Calculated properties

[r²SCAN] CuHoIn (space group P-62m): states at the Fermi level per eV per atom of its element (Ho 5d) = 0.55, states at the Fermi level per eV per atom of its element (Cu 3d) = 0.061, states at the Fermi level per eV per atom of its element (In 5s) = 0.019, states at the Fermi level per eV per atom of its element (In 5p) = 0.27
[r²SCAN+rVV10] Rb6Br5 (space group C2/m): states at the Fermi level per eV per atom of its element (Br 4p) = 0.005
[r²SCAN] NiPtSb (space group P21/m): states at the Fermi level per eV per atom of its element (Ni 3d) = 0.37, states at the Fermi level per eV per atom of its element (Pt 5d) = 0.21, states at the Fermi level per eV per atom of its element (Sb 5s) = 0.064, states at the Fermi level per eV per atom of its element (Sb 5p) = 0.24
[r²SCAN] As2PSe3Y6 (space group C2/m): states at the Fermi level per eV per atom of its element (Y 4d) = 0.56, states at the Fermi level per eV per atom of its element (As 4s) = 0.004, states at the Fermi level per eV per atom of its element (As 4p) = 0.075, states at the Fermi level per eV per atom of its element (P 3p) = 0.052, states at the Fermi level per eV per atom of its element (Se 4p) = 0.074
[r²SCAN] Mg3Zr (space group P4/mmm): states at the Fermi level per eV per atom of its element (Zr 4d) = 1.37
[r²SCAN] Cr3Mn (space group Immm): states at the Fermi level per eV per atom of its element (Cr 3d) = 0.47, states at the Fermi level per eV per atom of its element (Mn 3d) = 0.48
[r²SCAN] Ca4MgSr4 (space group I4/mmm): states at the Fermi level per eV per atom of its element (Sr 4d) = 1.21, states at the Fermi level per eV per atom of its element (Ca 3d) = 0.82
[r²SCAN] AgSr2Zn3 (space group Imm2): states at the Fermi level per eV per atom of its element (Sr 4d) = 0.95, states at the Fermi level per eV per atom of its element (Ag 4d) = 0.040, states at the Fermi level per eV per atom of its element (Zn 3d) = 0.006